Simulation summary

We ran LDA on TiMoSi2 (space group No. 25) and found that its average volume per atom is 14 A^3/atom.